formula & symmetry & system & method & surface energy γ [J m⁻²] \\
\hline
Li$_{2}$NiGe$_{2}$ & P4/mbm, #127 & (110)-oriented surface, no spin & r2SCAN meta-GGA & 0.8 \\